Crystal & Symmetry & Case & Functional & Result \\
\hline
Ti2Ta9S2 & I4/mmm & - & DFT-r2SCAN & density 12.94 g/cm³; energy above competing phases 42 meV/atom; cohesive energy 7.16 eV/atom; states at Fermi level 0.92 per eV per atom \\
MoGaGe (molybdenum gallium germanide) & Pnma & - & DFT-r2SCAN & net magnetic moment 0.16 μB/atom \\
FeRuIrGe & P21/m & (100) surface & DFT-r2SCAN & work function 4.70 eV \\
FeRh2Zn & P4/mmm & - & DFT-r2SCAN & volume 13.3 Å³/atom \\
Gd2Mn2O7 & Fd-3m & - & DFT-r2SCAN & shear modulus 115 GPa; Young's modulus 290 GPa \\
ordered Ge$_{0.75}$Si$_{0.25}$Nb$_{2}$Te$_{4}$ & P$\bar{1}$ & - & r2SCAN+rVV10 & volume 26.5 Å³/atom \\
Mg$_{6}$NbSb$_{2}$N$_{9}$ & C2/m & - & r2SCAN+rVV10 & Young's modulus 326 GPa \\
HfAlSi (hafnium aluminum silicide) & Cmcm & - & DFT-r2SCAN & formation energy -0.49 eV/atom \\